First-principles data

We ran r²SCAN+D3 on BaZn2BiSb (Pnma) and found that its formation energy per atom is -0.6 eV atom⁻¹. When AgTeF6 (Fm-3m) is calculated with DFT (r2SCAN), the atomic volume is 20 Å³ per atom.